crystal; symmetry; system; theory; remark; result
polar orthorhombic hafnium oxide; Pca2_1, no. 29; zirconium–yttrium complex (ZrHf–YHf), charge 0, spin 1/2, about C1 symmetry, nucleus: Hf with 7 O at 2.03 to 2.25 Å, 2.25 Å from the atom with the most spin; HSE06; "the electron may be partly the host's own; the isotropic part lacks core polarization"; "principal ¹⁷⁷Hf hyperfine value (smallest in size) -8.65 MHz; principal ¹⁷⁷Hf hyperfine value (middle in size) -9.28 MHz; principal ¹⁷⁷Hf hyperfine value (largest in size) -9.76 MHz"
clean α-Al2O3(0001) surface; -; "F atom (in F4W; bonded to W, and to Al of the surface; one of 2 alike) of the adsorbed product of the step WF5* → WF4* + F* (earlier: WF6 dissociates at its bond to F), surface coverage 0.73 nm⁻²"; r2SCAN on r2SCAN+rVV10 geometries; the product may have lower forms; "Bader charge of F (ground state) -0.78 e; Bader charge of F (with the core hole, counting its charge) -0.02 e; adsorbate's gain of Bader electrons with the core hole (which overstates the charge transfer) 0.31"
regular germanium-germanium bond near the interface of GeO2 with (001) germanium (structural model 2); -; 0.0 Å into the Ge from interface 1, total charge 0, reaction: Ge-Ge + HF → Ge-F + H-Ge; HISS + transition-state theory with a kT/h prefactor; "one path at one site in one model; may include a change elsewhere in the stack; not checked against measurements"; "log10 of the zero-point-corrected forward rate per second (at 125 °C) -11.4; log10 of the zero-point-corrected forward rate per second (at 400 °C) -1.3"
CH3NC(CH3)(O)NCH3* decomposition to Me-amd* and O* over Co(0001); -; Me-amd: N,N'-dimethylacetamidinate; harmonic transition-state theory on optB88-vdW//rev-vdW-DF2; the same calculation in rev-vdW-DF2 missed its lab check on barriers; "log10 of the forward rate constant in s⁻¹ (200 °C) 12.0; log10 of the forward rate constant in s⁻¹ (300 °C) 12.3; log10 of the forward rate constant in s⁻¹ (400 °C) 12.5; log10 of the backward rate constant in s⁻¹ (300 °C, per site at unit coverages) -0.7"
rutile germanium dioxide; P4_2/mnm, no. 136; vacancy–niobium complex (VGe–NbGe), in the lowest-lying minimum on its diffusion path; PBEsol; "a rival form or path lies close; not checked against measurements"; "lowest principal value of the elastic dipole (positive if it expands the crystal) (charge -3, Fermi level at the valence band top) 10.0 eV; middle principal value of the elastic dipole (positive if it expands the crystal) (charge -3, Fermi level at the valence band top) 20.8 eV; highest principal value of the elastic dipole (positive if it expands the crystal) (charge -3, Fermi level at the valence band top) 23.4 eV"
amorphous In-Ga-Zn oxide (In:Ga:Zn = 3:2:1); -; "Zn atom (bonded to 4 O; 3.98 Å from the defect) at an O vacancy (charge +2; the missing O was bonded to 1 In and 2 Ga; nearest metals In at 2.3 Å, Ga at 2.3 Å, Ga at 2.4 Å, In at 2.9 Å and In at 3.4 Å)"; HSE06 on r2SCAN geometries; "such values missed their lab check; a learned potential made the glass; includes a lasting rearrangement of the glass"; quadrupole coupling C_Q of ⁶⁷Zn 26.5 MHz
cubic boron arsenide; -; hydrogen–silicon complex (H_i–Si_B), charge 0, C3v symmetry, local vibrational mode: the highest of 4, mainly a stretch of Si-H; r²SCAN; -; "share of the mode's kinetic energy (on the defect's H) 0.98; share of the mode's kinetic energy (on a Si 1.53 Å from the defect's H) 0.02; angle of the motion from a ⟨111⟩ direction (for the defect's H) 0 degrees"
Si2N2O; Cmc21; Al on Si's site next to B on Si's site, charge -1, spin 1/2, about C1 symmetry, nucleus: Al with 1 O at 1.71 Å and 3 N at 1.80 to 1.90 Å, part of the defect, 1.9 Å from the atom with the most spin; r2SCAN on HSE06 geometries; -; net spin on the atom (in its Voronoi cell) -0.002 electrons
IrO2 (iridium oxide); P4_2/mnm, no. 136; rutile-type, [110] uniaxial tension, all other stress components relaxed; r²SCAN; -; "true tensile stress (at 1% tensile strain) 4.55 GPa; true tensile stress (at 2.5% tensile strain) 10.7 GPa; true tensile stress (at 5% tensile strain) 19.7 GPa; true tensile stress (at 7.5% tensile strain) 27.0 GPa; true tensile stress (at 10% tensile strain) 32.6 GPa; true tensile stress (at 12.5% tensile strain) 36.8 GPa"
Ce-substituted InGaZnO4 (R3m, 11.1% of the In sublattice, 1.4×10²¹ cm⁻³); -; crystalline, Ga and Zn in distinct layers, ordered neutral dopants, lattice constants fixed at pristine r2SCAN values, SOC neglected; LAK on r2SCAN geometries; "not checked against measurements; dopant states pin the Fermi level, so the carrier count is an estimate"; "share of the conduction band edge on Ce 0.4 %; spin splitting of the conduction band edge (minority minus majority) 0.003 eV"
wurtzite aluminum nitride; -; sodium replacing aluminum (NaAl), charge +2, spin 1, about C3v symmetry, nucleus: Al with 4 N at 1.86 to 1.89 Å, 1.89 Å from the atom with the most spin, mean of 6 alike; r2SCAN on HSE06 geometries; "the ground state is unsure; may be spin-contaminated; the isotropic part lacks core polarization"; "isotropic ²⁷Al hyperfine coupling a -14.4 MHz; axial ²⁷Al hyperfine coupling b (A∥ = a + 2b) 0.45 MHz"
Y-doped anatase TiO2 with 2 Y substituting for Ti and 1 oxygen vacancy per 24 formula units; -; lowest-energy configuration found, zero stress, space group Pm, axes of the ideal anatase cell with a ≤ b; PBEsol; "the same calculation in r2SCAN+rVV10 missed its lab check; the cell is polar, so this may be a frozen ferroelectric's response"; "soft-mode frequency along a 129 cm-1; soft-mode frequency along b 239 cm-1; soft-mode frequency along c 311 cm-1; soft-mode share of the ionic permittivity along a 0.12; soft-mode share of the ionic permittivity along b 0.18; soft-mode share of the ionic permittivity along c 0.10"
a-In-Zn-O (cation ratio In:Zn = 2:1); -; O atom (bonded to 3 In at 2.05 to 2.11 Å), defect-free quenched configuration #4; r2SCAN with semicore states; "such values missed their lab check; a learned potential made the glass"; quadrupole coupling C_Q of ¹⁷O 3.63 MHz
cubic indium phosphide; F-43m, no. 216; vacancy–tin complex (VP–SnIn), most stable configuration of each charge state; r²SCAN; -; "relaxation volume (charge 0) -14.1 Å³; slope of the formation energy with tensile biaxial strain in the (001) plane (charge 0, minimum over orientations) 11 meV/%; slope of the formation energy with tensile biaxial strain in the (001) plane (charge 0, maximum over orientations) 141 meV/%; slope of the formation energy with tensile strain under uniaxial stress along [110] (charge 0, minimum over orientations) -21 meV/%; slope of the formation energy with tensile strain under uniaxial stress along [110] (charge 0, maximum over orientations) 120 meV/%"
monoclinic (P21/c) HfO2 with Ba on 6.25% of the cation sites and compensating vacancies on 3.12% of the O sites; -; clamped to the polar phase's (001) plane at +2% biaxial strain, in its own lowest orientation, one quasi-random Hf30Ba2O62 cell; LDA; "not checked against measurements; the monoclinic phase is strongly distorted"; energy relative to the polar Pca21 film -29.6 meV per formula unit
an NbOI2-type monolayer of NbOClBr (Cl and Br on alternate bridges, with the metals paired across Cl); -; in a form with the cell's two metals shifted opposite ways, on the polar form's lattice; r2SCAN+rVV10; not checked against measurements; energy relative to the polar form 8.46 meV per 8-atom cell
hydroxylated wurtzite ZnO(0001) surface with 5.6 OH per nm² in bridge sites; -; "surface O atom (bonded to H and 2 Zn; accepting an H bond from O; 0.2 Å above the adsorbate-free surface's top heavy atom) beside intact adsorbed SiF4, surface coverage 0.92 nm⁻²"; r2SCAN on r2SCAN+rVV10 geometries; "the slab has an unscreened polarization field; a bond of the surface opens"; "Bader charge of O (ground state) -1.27 e; Bader charge of O (with the core hole, counting its charge) -0.82 e"
conversion of [Ge(OH)5]⁻ by C4H6O5 into [Ge(C4H4O5)(OH)3]⁻ plus 2 H2O in aqueous solution; -; ligand, in any protonation state: L-malate; PBE0-D3(BJ)/SMD//B3LYP-D4 with no outer waters; not checked against measurements, and ωB97M-V/SMD's mean absolute error on binding constants is 9.3 log units; log10 of the equilibrium constant at 25 °C 12.9
4H-SiC(0001), with one OH on each top Si atom; -; band of the O-H stretch of hydrogen-bonded OH bonded to Si (7 modes per cell) at the reacting site before the step O-H* + Hf(NMe2)4 → O-Hf(NMe2)3* + HNMe2, 1.0 nm² cell; PBEsol; an idealized termination; harmonic wavenumber (intensity-weighted mean) 3462 cm-1
α-cristobalite SiO2 (101) with silanol number αOH = 4.9 nm⁻² (single silanols); -; "C atom (in C5HCuF6O2; bonded to 3 F and C; one of 2 alike) of the adsorbed product of the step O-H* + Cu(hfac)2 → O-Cu(hfac)* + Hhfac, surface coverage 0.61 nm⁻²"; PBEsol ΔSCF on r2SCAN+rVV10 geometries; "not checked against measurements; the product may have lower forms"; core-level C 1s binding-energy shift (relative to C bonded to 4 H in gaseous CH4) 7.39 eV
a single Nb adatom at a B step (with a triangular microfacet) of Zn(0001); -; -; PBEsol; the same calculation in r2SCAN+rVV10 missed its lab check on barriers; hopping barrier on the upper terrace 0.958 eV
the reaction Si2H6* + F* → SiH3SiH2* + HF* on Si-terminated C54-TiSi2(111) precovered with 15.4 F per nm²; -; 1.36 nm² cell; optB88-vdW//rev-vdW-DF2; "the same calculation in rev-vdW-DF2 missed its lab check on clean surfaces' barriers; the surface itself rearranges; the layer rearranges into a lower form than its reference; it may split as it lands; an adsorbed state may be short-lived; the layer has a lower arrangement that the search missed; may include a further rebuilding of the surface"; activation barrier from the separately adsorbed reactants 2.30 eV
third transition state in the aqueous cleavage of the Sc-O bond of Sc(OH)2(H2O)-OSi(OH)3 (a cluster model of a silicate of Sc) by HF with H3O⁺; -; "3 further explicit waters, etchant at 1 mol/L, its parts already together, a path on which the metal first binds the new group; at this point: Sc-O breaks"; ωB97M-V/SMD//B3LYP-D4; -; "Sc-O Wiberg bond order (bond to the leaving group) 0.12; intrinsic atomic orbital charge on the central Sc 1.43 e; intrinsic atomic orbital charge on the leaving O -0.88 e"
O vacancy close to the Si(001)/Al2O3 interface; -; 1.0 Å into amorphous Al2O3 from interface 2, the lower Si(001) face against Al2O3, site bonded to 2 Al + 1 Si; r²SCAN; "one site in one model; shallow levels aren't counted; a nearby site is lower; a lower state of another sort isn't counted"; stable charge across the gap of Si 0.00 e
added argon atom in amorphous TiSi; -; in one cell, at the highest saddle of the easiest endless path, with nearby atoms Ti 2.31, Ti 2.33, Ti 2.38, Ti 2.52, Ti 2.92 Å away, without zero-point energy; PBEsol on rescaled r2SCAN geometries; "not checked against measurements; for H in metallic glasses such barriers are mostly above the measured ones; a learned potential made the glass"; activation energy of permeation (per atom, from Ar gas) 7.40 eV
AlH2 adsorbed on Al-terminated Ni2Al3(10-11); -; -; rev-vdW-DF2; -; "shortest bond from adsorbate Al to surface Al 2.65 Å; shortest bond from adsorbate H to surface Al 1.73 Å; longest Al-H bond length within the adsorbate 1.77 Å"
glassy SiO_x at x = 1.75 (Si40O70 structural model); -; reaction Si-O + H2 → Si-H + H-O of one molecule with one Si-O bond, single site selected for low ETS, d(Si–O) = 1.65 Å, θ(Si–O–Si) = 135°, attacked Si bonded to 3 O + 1 Si, leaving O to 2 Si; transition-state theory on r2SCAN+rVV10; "not checked against measurements; the glass is a bond-switching model; no tunnelling or back reaction"; "log10 of the prefactor in s⁻¹ (including the zero-point term, 25 °C) 10.6; log10 of the rate constant in s⁻¹ (once the molecule is beside the bond, 400 °C) -4.7; log10 of the rate per bond in s⁻¹ (in equilibrium with the gas at 1 bar, 400 °C) -7.8; log10 of the prefactor in s⁻¹ (including the zero-point term, 400 °C) 10.4; log10 of the rate constant in s⁻¹ (once the molecule is beside the bond, 900 °C) 1.5; log10 of the rate per bond in s⁻¹ (in equilibrium with the gas at 1 bar, 900 °C) -1.6"
the first transition state in the aqueous cleavage of the Si-O bond of Si(OSiH3)2(OH)-OH (a cluster model of SiO2) by acid hydrolysis with H3O⁺; -; "3 further explicit waters, etchant at 1 mol/L, associative path; at this point: Si-O forms"; B3LYP-D4/C-PCM; -; "Si-O distance (bond to the leaving group) 1.751 Å; magnitude of the imaginary frequency 150 cm-1; Si-O distance (forming bond) 2.313 Å; angle between the forming bond and the bond to the leaving group 176 degrees"
hydrogenated amorphous silicon, with 10% H (modelled as H12Si108); -; reaction Si-Si + CH3OH → Si-OCH3 + H-Si of one molecule with one Si-Si bond, at one 2.45 Å bond picked for a low transition state, with the attacked Si bonded to 1 H and 3 Si, and the leaving Si to 4 Si at angles of 109°, 119° and 122° to the bond; r2SCAN on r2SCAN+rVV10 geometries; "barely checked against measurements; a learned potential made the glass; some cells of the glass have a lower form; probably about 0.2 eV too low, to judge by coupled cluster on molecules"; transition-state energy (relative to the free gas and the empty glass) 1.02 eV
Ag_Pd in free-standing monolayer penta-PdS2; -; -; HSE06; "a hybrid suits the metal reservoir poorly; a lower bound, as the guest's own compounds aren't counted; not checked against measurements"; "formation energy when neutral (S-rich, with Ag from fcc Ag) 0.50 eV; formation energy when neutral (Pd-rich, with Ag from fcc Ag) 1.78 eV"
bare Ge(100), with buckled dimers (p(2×2)); -; O atom (bonded to 2 H, and to Ge of the surface) of intact adsorbed H2O, coverage 0.78 per nm²; PBEsol ΔSCF on r2SCAN+rVV10 geometries; not checked against measurements; core-level O 1s binding-energy shift (relative to O bonded to 2 H in gaseous H2O) -0.99 eV
a-Ga-Zn-O (cation ratio Ga:Zn = 1:2); -; "O atom (bonded to 1 Ga and 2 Zn; 3.34 Å from the defect) at an O vacancy with one H 4.0 Å away (charge -1; as H on metal; the missing O was bonded to 1 Ga and 2 Zn; the metals nearest to the vacant site are Zn at 1.4 Å, Zn at 1.7 Å, Ga at 2.1 Å, Ga at 3.1 Å and Zn at 3.2 Å)"; LAK on r2SCAN geometries; "such values missed their lab check; a learned potential made the glass; metals trap two of the electrons, and in HSE06 such forms are almost never as stable as charge +1"; quadrupole coupling C_Q of ¹⁷O 4.28 MHz